First-principles data

Formula & Symmetry & Case & Functional & Remark & Maximum zone-center phonon frequency (no LO-TO splitting) [cm-1] \\
\hline
herzenbergite (tin monosulfide) & - & -2% (100) biaxial strain & GGA-PBEsol & doubtful: it relaxed to a cell whose proportions differ from the given one's by over 8%; without LO-TO splitting & 270 \\
Nb3Co4Zn & R-3m & - & r2SCAN meta-GGA & without LO-TO splitting & 240 \\
ordered CdSe0.5Te0.5 & P3m1 & - & Stillinger-Weber (force field) & without LO-TO splitting & 245 \\
silver thiophosphate (Ag3PS4) & P-43m & - & HSE06 hybrid DFT & without LO-TO splitting & 502 \\
A15 V3Si & Pm-3n & -3% uniaxial strain along [110], other dimensions held & PET-MAD-S 1.6 (machine-learned potential) & without LO-TO splitting & 390 \\
ordered Mg0.4Cd0.4Hg0.2Se0.2Te0.8 & Cm & - & r2SCAN meta-GGA & without LO-TO splitting & 280 \\
Cr3 N1 & P6_322 & -1.5% (0001) biaxial strain & HSE12s & without LO-TO splitting & 665 \\
Ba2AuO2Br & R-3m & - & GGA-PBEsol & without LO-TO splitting & 589 \\
Ge1 O1 Sc4 Se2 & P2/m & - & MACE-MPA-0 (machine-learned potential) & without LO-TO splitting & 276 \\
niobium digermanide (NbGe2) & I4/mmm & - & DFT-LDA & without LO-TO splitting & 222 \\
Ca2Zn2Al & Immm & - & PET-MAD-S 1.6 (machine-learned potential) & without LO-TO splitting & 270 \\
silver aluminum telluride (AgAlTe2) & I-42d & -1.6% (110) biaxial strain & GGA-PBEsol & without LO-TO splitting & 316 \\